formula	space group	system	functional	remark	result	measured
VMnGa5	Cmmm	-	PBEsol+DMFT at 600 K with a fixed double counting, paramagnetic	-	DMFT-calculated electronic gap of the paramagnet 0.0 eV; largest instantaneous local magnetic moment along one axis from DMFT 2.91 μB; largest long-time local moment (z component, paramagnetic DMFT) 2.41 μB	-
NaLaNb2O7	I-4m2	(001) surface	r²SCAN	may be polar	γ_surf 1.44 J/m2	-
chalcopyrite AgInS2	I-42d	-	r2SCAN+rVV10	-	modulus of elasticity in shear 13 GPa; elastic modulus (E) 38 GPa	-
Fe3 Ir4	C2/m	-	r²SCAN	-	bulk modulus B0 260 GPa	-
H1 I3	P-1	-	r2SCAN+rVV10	-	density 4.57 g/cm3; crystal binding energy relative to isolated atoms 1.64 eV per atom	-
Ba1 O9 Te1 W2	P21	-	r²SCAN	-	density 7.02 g/cm3; signed distance to the hull of all other phases (positive above) 8 meV/atom; crystal binding energy relative to isolated atoms 5.79 eV per atom	-
hieratite (K2SiF6)	-	-	r²SCAN	-	density 2.81 g/cm3; signed distance to the hull of all other phases (positive above) -73 meV/atom; crystal binding energy relative to isolated atoms 4.71 eV per atom	density 2.67 g/cm³ (hieratite)
Mg2 N3 Nb1	C2/c	-	the RPA on formation and cohesion (on r2SCAN's orbitals)	-	formation energy E_f at the RPA level -1.12 eV per atom; RPA atomization energy per atom 5.12 eV per atom	-
F6 K1 Rb2 Sb1	Fm-3m	-	HSE	-	calculated band gap 5.22 eV	-
(110)-oriented Co1 Sc2 Zn1 surface	P4/mmm	-	r²SCAN	-	γ_surf 1.59 J/m2	-
(301)-oriented Co1 La3 Si2 surface	Pnma	-	r²SCAN	-	γ_surf 0.91 J/m2	-
Cr1 O5 Sr2	C2/m	-	r2SCAN+U	-	density 3.95 g/cm3; signed distance to the hull of all other phases (positive above) 61 meV/atom	-
Al1 O3 V1	R-3	-	spin-polarised G₀W₀@HSE06 (with r2SCAN+U's spin-orbit coupling added)	-	conduction band edge spin splitting (HSE06+G0W0 with SOC) 0.00 eV; HSE06+G0W0 band gap with spin-orbit coupling 3.43 eV; energy of the lowest unoccupied d state above the CBM (G0W0 on HSE06, with SOC) 0.00 eV	-
Al1 Ba3 O5	I4/mcm	-	r²SCAN	-	density 5.65 g/cm3; signed distance to the hull of all other phases (positive above) 55 meV/atom; crystal binding energy relative to isolated atoms 5.50 eV per atom; D(EF) 0.51 per eV per atom	-
Fe1 O3 Tm1	Pnma	-	r2SCAN+U	4f moments left out	net magnetization 0.00 Bohr magnetons per atom	-
(110)-oriented CsCl-type ScAl surface	-	-	GGA-PBEsol	-	work function Φ 3.79 eV	-
(11-20)-oriented Nb2 Ni1 O9 Sr3 surface	P-3m1	-	r²SCAN	-	γ_surf 1.25 J/m2	-
K2 O3 Pb2	I213	-	r2SCAN+rVV10	-	modulus of elasticity in shear 17 GPa; elastic modulus (E) 43 GPa	-
Os1 Sn1 Th2	Fm-3m	-	r2SCAN+rVV10	-	density 12.70 g/cm3; signed distance to the hull of all other phases (positive above) 451 meV/atom; crystal binding energy relative to isolated atoms 6.26 eV per atom; D(EF) 0.76 per eV per atom	-
Cr1 F6 Tm1	Fm-3m	-	r2SCAN+U	-	V/N 16.4 Å3/atom	-
TiTaSi	Fddd	-	r²SCAN	-	net magnetization 0.00 Bohr magnetons per atom	-
N2 Ti3	R-3c	-	r²SCAN	-	net magnetization 0.00 Bohr magnetons per atom	-
Bi2 O1 Sr4	I4mm	-	r2SCAN0	-	calculated Eg^dir 2.47 eV; density 5.92 g/cm3; signed distance to the hull of all other phases (positive above) -69 meV/atom	-
Ba2 H5 Ni1	I4mm	-	PBEsol+DMFT at 600 K with a fixed double counting, paramagnetic	-	DMFT-calculated electronic gap of the paramagnet 0.0 eV; largest instantaneous local magnetic moment along one axis from DMFT 0.97 μB; largest long-time local moment (z component, paramagnetic DMFT) 0.43 μB	-
wolframite-type InNbO4	-	-	HSE	-	calculated band gap 4.86 eV	-
rock salt BaTe	Fm-3m	-	diffusion Monte Carlo on cohesion (with LDA's fixed nodes)	-	DMC atomization energy per atom 4.30 eV per atom	cohesive energy 707 kJ/mol (heats of formation)
Ba2CaTeO6	Fm-3m	-	derived from diffusion Monte Carlo on cohesion (with LDA's fixed nodes) and from the RPA on formation and cohesion (on r2SCAN's orbitals)	-	amount by which the random phase approximation underestimates the cohesive energy 0.10 eV per atom	-
Y6As5Te	C2/m	-	r²SCAN	-	V/N 25.4 Å3/atom	-
Th2Zn17-type Sm2Fe15Al2	R-3m	-	r2SCAN+DMFT at 600 K with a fixed double counting, paramagnetic	4f levels left out; 4f moments left out	DMFT-calculated electronic gap of the paramagnet 0.0 eV; largest instantaneous local magnetic moment along one axis from DMFT 2.20 μB; largest long-time local moment (z component, paramagnetic DMFT) 1.41 μB	-
alpha-LiAlH4	-	-	r²SCAN	-	average E_des (full H2 desorption) 0.49 eV per molecule; total mass fraction releasable as H2 10.62 %	-
Cu1 F6 Ti1	P-1	-	r2SCAN+U+rVV10	-	modulus of elasticity in shear 27 GPa; elastic modulus (E) 65 GPa	-
(11-22)-oriented S1 Ti1 surface	P-6m2	-	r²SCAN	-	γ_surf 1.62 J/m2	-